Simulation summary

formula & symmetry & theory & result \\
\hline
monoclinic Ba2CeO6Ta & C2/m, no. 12 & HSE06 & maximum absolute site-projected moment within Ce spheres 0.93 μ_B \\
orthorhombic AgScY2 & Imm2, no. 44 & r2SCAN & 4d-projected local density of states at the Fermi level per eV per yttrium atom 1.47; 3d-projected local density of states at the Fermi level per eV per scandium atom 1.48; 4d-projected local density of states at the Fermi level per eV per silver atom 0.13 \\